| compound | space group | case | theory | remark | result |
|---|---|---|---|---|---|
| trigonal ScInB2N4 | #156 | - | HSE | - | density 4.842 g/cm³; mean distance to the nearest neighbour 1.732 Å; lattice constant a 3.029 Å; lattice constant c 10.25 Å; mean distance from the Sc site to its 4 nearest neighbours 1.996 Å |
| trigonal Sn2NiAgCu | #156 | - | r²SCAN | - | density 8.812 g/cm³; mean distance to the nearest neighbour 2.645 Å; lattice constant a 4.311 Å; lattice constant c 5.473 Å; mean distance from the Ag site to its 11 nearest neighbours 2.899 Å |
| cubic InPtNiRu | #216 | - | GGA-PBEsol | - | density 13.25 g/cm³; mean distance to the nearest neighbour 2.674 Å; lattice constant a 6.175 Å; mean distance from the In site to its 8 nearest neighbours 2.674 Å |
| Ir5NiSi6 | C2/m | - | GGA-PBEsol | - | density 12.31 g/cm³; mean distance to the nearest neighbour 2.404 Å; lattice constant a 13.14 Å; lattice constant b 3.864 Å; lattice constant c 6.634 Å; β of the conventional cell 107.9 ° |
| orthorhombic Ni6PdPt2Co3 | #25 | - | GGA-PBEsol | - | density 12.19 g/cm³; mean distance to the nearest neighbour 2.502 Å; lattice constant a 3.584 Å; lattice constant b 3.619 Å; lattice constant c 10.77 Å; mean distance from the Co site to its 12 nearest neighbours 2.544 Å |
| orthorhombic Ag5Co6Nb | #65 | - | GGA-PBEsol | - | density 10.09 g/cm³; mean distance to the nearest neighbour 2.620 Å; lattice constant a 3.821 Å; lattice constant b 11.45 Å; lattice constant c 7.423 Å; mean distance from the Ag site to its first shell of neighbours 2.753 Å |
| rhombohedral HfCdO3 | #146 | R3 chemical order, 88% hetero-pairs | HSE | - | density 8.730 g/cm³; mean distance to the nearest neighbour 2.093 Å; lattice constant a 5.541 Å; lattice constant c 29.09 Å |
| Ca5CrSe6 | C2/m | - | HSE | - | density 3.996 g/cm³; mean distance to the nearest neighbour 2.842 Å; lattice constant a 7.139 Å; lattice constant b 12.50 Å; lattice constant c 7.137 Å; β of the conventional cell 108.6 ° |
| monoclinic ZrHfIn2F10 | #8 | - | GGA-PBEsol | - | density 3.889 g/cm³; mean distance to the nearest neighbour 2.078 Å; lattice constant a 10.11 Å; lattice constant b 7.749 Å; lattice constant c 8.317 Å; β of the conventional cell 115.3 ° |
| monoclinic CrLi2F4 | #12 | - | HSE | - | density 2.930 g/cm³; mean distance to the nearest neighbour 1.987 Å; lattice constant a 6.112 Å; lattice constant b 8.160 Å; lattice constant c 3.261 Å; β of the conventional cell 98.55 ° |
| tetragonal Al3Y6O2 | #139 | - | r²SCAN | - | density 4.154 g/cm³; mean distance to the nearest neighbour 2.544 Å; lattice constant a 4.648 Å; lattice constant c 23.92 Å; mean distance from the Al site to its first shell of neighbours 3.181 Å |
| tetragonal CuCo5P | #123 | - | r²SCAN | - | density 8.144 g/cm³; mean distance to the nearest neighbour 2.307 Å; lattice constant a 3.658 Å; lattice constant c 5.929 Å; mean distance from the Co site to its first shell of neighbours 2.405 Å |
| ScSF | P4/nmm | - | HSE | - | density 3.885 g/cm³; mean distance to the nearest neighbour 2.423 Å; lattice constant a 3.535 Å; lattice constant c 6.566 Å; mean distance from the Sc site to its 4 nearest neighbours 2.306 Å |
| orthorhombic TiBaP2 | #63 | - | r²SCAN | - | density 4.196 g/cm³; mean distance to the nearest neighbour 2.587 Å; lattice constant a 4.333 Å; lattice constant b 18.10 Å; lattice constant c 4.987 Å; mean distance from the P site to its first shell of neighbours 2.451 Å |
| hexagonal Ni3Mn | #194 | - | GGA-PBEsol | doubtful | density 8.928 g/cm³ |
| orthorhombic Ru6NbTi5 | #71 | - | r²SCAN | - | density 8.868 g/cm³; mean distance to the nearest neighbour 2.652 Å; lattice constant a 4.364 Å; lattice constant b 6.162 Å; lattice constant c 13.07 Å; mean distance from the Ru site to its 13 nearest neighbours 2.827 Å |
| monoclinic Al4Co4WNbTi2 | #8 | - | r²SCAN | - | density 7.337 g/cm³; mean distance to the nearest neighbour 2.478 Å; lattice constant a 5.810 Å; lattice constant b 8.515 Å; lattice constant c 6.712 Å; β of the conventional cell 102.5 ° |
| In2ScB2N5 | Cm | - | r²SCAN | - | density 5.669 g/cm³; mean distance to the nearest neighbour 1.787 Å; lattice constant a 9.855 Å; lattice constant b 3.091 Å; lattice constant c 7.746 Å; β of the conventional cell 114.6 ° |
| monoclinic Pb3SiC | #8 | - | r²SCAN | - | density 8.332 g/cm³; mean distance to the nearest neighbour 2.389 Å; lattice constant a 12.87 Å; lattice constant b 3.662 Å; lattice constant c 11.26 Å; β of the conventional cell 96.16 ° |
| SrPtBr6 | R-3 | - | HSE | - | density 5.023 g/cm³; mean distance to the nearest neighbour 2.556 Å; lattice constant a 6.800 Å; lattice constant c 18.88 Å; mean distance from the Pt site to its 6 nearest neighbours 2.472 Å |
| SrHfSb2 | R-3m | - | r²SCAN | - | density 7.032 g/cm³; mean distance to the nearest neighbour 3.034 Å; lattice constant a 4.289 Å; lattice constant c 22.67 Å; mean distance from the Hf site to its 6 nearest neighbours 2.946 Å |
| C6H10Te6 | C2 | at 6 GPa | r2SCAN+D3(BJ) | - | density 4.958 g/cm³; mean distance to the nearest neighbour 1.411 Å; mean distance from the Te site to its first shell of neighbours 2.006 Å |
| orthorhombic Pt5Co3 | #65 | collinear AFM, moments changing sign from one (100) plane to the next | r²SCAN | - | density 17.05 g/cm³; mean distance to the nearest neighbour 2.654 Å |
| tetragonal TiWO4 | #109 | - | r²SCAN | - | density 7.479 g/cm³; mean distance to the nearest neighbour 1.966 Å; lattice constant a 6.725 Å; lattice constant c 5.806 Å; mean distance from the Ti site to its 6 nearest neighbours 2.015 Å |